Computed values

At the r2SCAN meta-GGA level, SnIn2La2 (C2/m) shows a plasma frequency of 1.24 eV, a rms Fermi velocity of 3.64 ×10⁵ m/s, a resistivity times mean free path of 126 ×10⁻¹⁶ Ω m², a lowest plasma frequency of 1.03 eV, a highest plasma frequency of 1.43 eV and a resistivity times mean free path along best axis of 98.6 ×10⁻¹⁶ Ω m². According to r2SCAN meta-GGA, Sn3Pd4Ba2Ge (P-4m2) has a plasma frequency of 4.31 eV, a rms Fermi velocity of 5.65 ×10⁵ m/s, a resistivity times mean free path of 15.6 ×10⁻¹⁶ Ω m², a lowest plasma frequency of 2.76 eV, a highest plasma frequency of 4.91 eV and a resistivity times mean free path along best axis of 11.8 ×10⁻¹⁶ Ω m². According to r2SCAN meta-GGA, RuMgY2 (P4/mmm) has a plasma frequency of 3.64 eV, a rms Fermi velocity of 4.61 ×10⁵ m/s, a resistivity times mean free path of 18.6 ×10⁻¹⁶ Ω m², a lowest plasma frequency of 3.28 eV, a highest plasma frequency of 4.26 eV and a resistivity times mean free path along best axis of 13.8 ×10⁻¹⁶ Ω m². According to r2SCAN meta-GGA, HfNiSrS3 (P2_1/m) has a plasma frequency of 1.04 eV, a rms Fermi velocity of 2.44 ×10⁵ m/s, a resistivity times mean free path of 126 ×10⁻¹⁶ Ω m², a lowest plasma frequency of 0.61 eV, a highest plasma frequency of 1.37 eV and a resistivity times mean free path along best axis of 75.0 ×10⁻¹⁶ Ω m². According to r2SCAN meta-GGA, Zr3MgAs4 (Cmmm) has a plasma frequency of 4.15 eV, a rms Fermi velocity of 5.69 ×10⁵ m/s, a resistivity times mean free path of 17.2 ×10⁻¹⁶ Ω m², a lowest plasma frequency of 3.98 eV, a highest plasma frequency of 4.36 eV and a resistivity times mean free path along best axis of 15.4 ×10⁻¹⁶ Ω m². According to r2SCAN meta-GGA, InIr2RhMg2Y3 (Amm2) has a plasma frequency of 3.17 eV, a rms Fermi velocity of 3.41 ×10⁵ m/s, a resistivity times mean free path of 18.3 ×10⁻¹⁶ Ω m², a lowest plasma frequency of 2.82 eV, a highest plasma frequency of 3.61 eV and a resistivity times mean free path along best axis of 13.8 ×10⁻¹⁶ Ω m². At the r2SCAN meta-GGA level, Co4AlGe (Pmc21) shows a plasma frequency of 3.51 eV, a rms Fermi velocity of 3.13 ×10⁵ m/s, a resistivity times mean free path of 15.4 ×10⁻¹⁶ Ω m², a lowest plasma frequency of 2.77 eV, a highest plasma frequency of 4.04 eV and a resistivity times mean free path along best axis of 10.8 ×10⁻¹⁶ Ω m². At the r2SCAN meta-GGA level, Y6Mg23Rh (Fm-3m) shows a plasma frequency of 2.27 eV, a rms Fermi velocity of 2.45 ×10⁵ m/s and a resistivity times mean free path of 26.2 ×10⁻¹⁶ Ω m².